ZrZn (space group Pm-3m)
functional: SG4
computed occupied-unoccupied gap: 0.000 eV